Calculated properties

* Ge2SiC (space group R-3m): MS0 density of states within about 0.2 eV of the Fermi level 0.157 states/eV per atom
* C10H10I4N2Pt (space group C2/m): evGW0@r2SCAN calculated smallest direct gap 2.396 eV
* ScYCs2Te4 (space group P-3m1): HSE06 density 5.006 g/cm³, mean distance to the nearest neighbour 3.226 Å, lattice constant a 4.442 Å, lattice constant c 17.66 Å, mean distance from the Te site to its 3 nearest neighbours 3.043 Å
* C36H30Se6 (space group P-1): HSE06+D3 calculated smallest direct gap 1.860 eV
* PdPt2Si2 (space group P4/mbm): PET-OMat-S (machine-learned potential) volume 14.7 Å³/atom
* Al3B3N3SbP2 (space group P31m), ε_biax = -0.75% in the (0001) plane: r2SCAN onset of strong absorption (10 per μm) 2.859 eV, reflectance at 589 nm 25.88 %, refractive index at 589 nm 3.068, extinction coefficient at 589 nm 0.081, refractive index at 193 nm 2.496, extinction coefficient at 193 nm 1.454
* Te (space group R-3), at p = 2 GPa: HSE06 calculated smallest direct gap 1.030 eV; vs measured: Te (P3121) at ambient pressure: band gap = 0.32 eV (298 K)
* TcLiO4 (space group Cmcm): PET-OMat-S (machine-learned potential) lowest optical phonon at the zone centre (negative if imaginary) 33.02 cm⁻¹
* Cu6GdLaCa (space group P6/mmm): PBEsol density of states within about 0.4 eV of the Fermi level 0.730 states/eV per atom, spin polarisation near the Fermi level -16.68 %, largest spin moment on one atom 6.843 μB
* NbPd2Al (space group P63/mmc): PBEsol calculated band gap 0.00 eV
* CN2OSe2 (space group P212121), at p = 4 GPa: sX-LDA calculated smallest direct gap 1.229 eV
* Cu3BeTe4 (space group P-43m): HSE03+SOC bulk modulus 56 GPa
* AuAgCl4 (space group C2/m), uniaxial ε_[001] = +4.5%, ε⊥ = 0: rev-vdW-DF2 energy relative to the unstrained cell 5.301 meV/atom, uniaxial stress, positive in tension 1.330 GPa
* Ni2Fe (space group P-3m1): WC density of states within about 0.2 eV of the Fermi level 0.861 states/eV per atom, mean Fermi velocity 3.604 10⁵ m/s, spin polarisation near the Fermi level -57.52 %, largest spin moment on one atom 2.493 μB
* BiLuC3N6 (space group R3), +2% equibiaxial strain in (0001), other strain components zero: HLE16 hole mass (harmonic mean over directions) 2.384 m_e
* C16H12N8Te2 (space group P-1): r2SCAN+D3(BJ)-ATM energy of formation 0.12 eV/atom
* ZnTlSbBr6 (space group P312), lattice parameters set to TlCdSbBr6 values: PBEsol (remark: doubtful) mean electron mass 0.66 m_e
* Cu2USr2S5 (space group C2/m), uniaxial strain ∥ [001]: +1%: PBEsol longest distance from U to its first shell of neighbours 2.709 Å, mean transverse strain -0.240 %
* MoCrN2 (space group P4/mmm): PBEsol density 7.870 g/cm³, mean distance to the nearest neighbour 2.089 Å, lattice constant a 2.981 Å, lattice constant c 4.179 Å, mean distance from the Cr site to its 6 nearest neighbours 2.102 Å
* SnSe2 (space group R-3m): LDA (remark: doubtful: it relaxed to a cell whose proportions differ from the given one's by over 8%) bulk modulus 36 GPa
* PdNiV6 (space group Pm-3): SevenNet-l3i5 (machine-learned potential) (remark: without LO-TO splitting) top optical phonon 229 cm-1
* BiInS2 (space group R-3m): AM05 volume 25.3 Å³/atom
* Cu3Au-type Cu3Pd, uniaxial strain ∥ [001]: +2%: EAM (force field) energy relative to the unstrained cell 0.597 meV/atom, uniaxial stress, positive in tension 0.800 GPa
* Ti3SeTe5 (space group P3m1), +3% [1-100]/[11-20] shear strain: LDA density of states within about 0.2 eV of the Fermi level 0.485 states/eV per atom